We ran HSE06@PBE on InGa5N6 [P31m] (-1% biaxial strain in the (10-10) plane) and found that its calculated smallest valence-to-conduction band gap at the same k-point is 2.662 eV. When SnGeO4 [Cmmm] is calculated with LDA, the calculated smallest valence-to-conduction band gap at the same k-point is 0.660 eV. When VCa3O4 [Pm-3m] is calculated with revPBE, the atomic volume is 13.4 Å^3/atom. When Ga2TeSe [P3m1] is calculated with PBE+D3(BJ), the E_f is -0.42 eV per atom. When NbTa3O10 [Pmm2] is calculated with PBE, the calculated band gap E_g is 1.79 eV. When Sn3Ge8Si3 [Cm] (uniaxial [001] strain of +0.75%) is calculated with GFN1-xTB (tight binding), the atomic volume is 25.3 Å^3/atom. We ran WC on WTiCN [R3m] (at a pressure of 12 GPa) and found that its atomic volume is 9.7 Å^3/atom. When AlIn2ScO6 [R3] is calculated with SevenNet-l3i5 (machine-learned potential) (remark: without LO-TO splitting), the highest-frequency Γ mode without LO–TO splitting is 617 1/cm.